With RPBE//r2SCAN+rVV10, we obtain for the reaction O-H* + O-BH2* → (O)2BH* + H2 (later ligand exchange; following O-H* + BH3 → O-BH2* + H2; the grafted B is bonded to one O and one OH of the surface) on a-SiO2 slab with a surface OH concentration of 4.1 per nm² (A_cell = 1.45 nm²) (remark: r2SCAN+rVV10 missed its lab check on barriers; one patch of a glass that a learned potential made) an activation energy of 0.84 eV and a back-reaction barrier from the surface-bound products of 2.05 eV.